Computed values

## MgLi2H4 (space group Pbam, orthorhombic)
r²SCAN's bands fitted to HSE06's (with spin-orbit coupling) results
bandgap of the input band structure (HSE06 with spin-orbit coupling, negative if the bands overlap): 4.56 eV